Simulation summary

compound, symmetry, case, functional, result
tetragonal BiZr2Sc2As, "I4mm, #107", "neutral zirconium antisite on the scandium site (9-fold site), 30-atom cell", r²SCAN+SOC, density of states within about 0.4 eV of the Fermi level 0.797 states/eV per atom
orthorhombic ordered Hf0.5Ti3.5CN, "Pmm2, #25", "oxygen at the nitrogen position (next to 2 Hf and 4 Ti), 1 in 6", hybrid DFT (HSE06), substitution energy -1.4 eV